formula; space group; case; theory; remark; result
AuBiSe2; P3m1; -; GGA-PBEsol; -; "average DOS within approximately ±0.2 eV of the Fermi level 0.259 states/eV per atom; avg. Fermi velocity vF 4.502 10⁵ m/s"
Ba2ZrTiSe6; Pmm2; -; PW91; doubtful; average DOS within approximately ±0.2 eV of the Fermi level 0.107 states/eV per atom
Ga₂Ta; P6/mmm, #191; -; SCAN; -; "average DOS within approximately ±0.2 eV of the Fermi level 0.486 states/eV per atom; avg. Fermi velocity vF 4.726 10⁵ m/s"
EuBaSi₄; P3̄m1, #164; -; GGA-PBE; -; "average DOS within approximately ±0.2 eV of the Fermi level 0.536 states/eV per atom; near-EF spin polarization 38.44 %; polycrystalline shear modulus in the Voigt-Reuss-Hill approximation 37.27 GPa; E_VRH 91.64 GPa; stiffness matrix element C11 125.1 GPa; stiffness matrix element C12 47.06 GPa"
NiAs-type nickel monoantimonide; -; -; GGA-PBE; -; "average DOS within approximately ±0.2 eV of the Fermi level 0.563 states/eV per atom; avg. Fermi velocity vF 6.298 10⁵ m/s"
WNbSe₂Te₂; P3m1, #156; -; DFT-LDA; -; average DOS within approximately ±0.2 eV of the Fermi level 0.562 states/eV per atom
Se (elemental selenium); C2/m, #12; at 3 GPa; r²SCAN+D3(BJ); doubtful; average DOS within approximately ±0.2 eV of the Fermi level 0.106 states/eV per atom
Hf₂YKTe₆; Amm2, #38; -; GGA-PBEsol; -; average DOS within approximately ±0.2 eV of the Fermi level 0.204 states/eV per atom
CuZr; Cm; -; GGA-PBE; -; "average DOS within approximately ±0.2 eV of the Fermi level 1.025 states/eV per atom; E − E(CsCl-type) -13.83 meV per atom"
PbNbBa₂O₆; P4/mmm, #123; at 2.5 GPa; r²SCAN; -; average DOS within approximately ±0.2 eV of the Fermi level 0.081 states/eV per atom
hcp elemental thallium; -; at 4.5 GPa; GGA-PBE; -; "average DOS within approximately ±0.2 eV of the Fermi level 0.411 states/eV per atom; avg. Fermi velocity vF 11.73 10⁵ m/s; orientationally averaged unscreened plasma frequency 8.223 eV; intraband plasma energy for polarisation parallel to the basal plane 7.707 eV; ωp ∥ c 9.169 eV; direction-averaged ρλ 9.958 10⁻¹⁶ Ω m²"
CdLa; Pm3̄m, #221; on the lattice of LaZn; vdW-DF; -; "average DOS within approximately ±0.2 eV of the Fermi level 1.186 states/eV per atom; avg. Fermi velocity vF 3.805 10⁵ m/s"
HfWN2; P-6m2; +3% uniaxial strain along [1-100]; r²SCAN; -; "average DOS within approximately ±0.2 eV of the Fermi level 0.316 states/eV per atom; strain energy 6.288 meV per atom; uniaxial tensile stress (negative in compression) 5.718 GPa"
Mn3Ni3AsP2; P-6; -; GGA-PBE; -; "average DOS within approximately ±0.2 eV of the Fermi level 0.649 states/eV per atom; near-EF spin polarization -51.77 %; maximum local spin moment 2.385 μ_B"
hexagonal hafnium diboride; -; at 8 GPa; GGA-PBEsol; -; "average DOS within approximately ±0.2 eV of the Fermi level 0.096 states/eV per atom; orientationally averaged unscreened plasma frequency 4.839 eV; intraband plasma energy for polarisation parallel to the basal plane 4.930 eV; ωp ∥ c 4.652 eV; direction-averaged ρλ 21.17 10⁻¹⁶ Ω m²; basal-plane ρλ 20.41 10⁻¹⁶ Ω m²"
Sc2V2PtCu; P4/mmm; -; optB88-vdW; -; average DOS within approximately ±0.2 eV of the Fermi level 0.954 states/eV per atom